First-principles data

RPBE gives grain boundary diffusion of Cu along the Σ3(111)[1-10] symmetric tilt boundary of fcc Rh (remark: the same calculation in r2SCAN missed its lab check) an energy barrier for migration along [1-10] of the pair formed by Cu on a Rh site and a Rh vacancy of 1.38 eV and an energy barrier for migration along [11-2] of the pair formed by Cu on a Rh site and a Rh vacancy of 1.38 eV.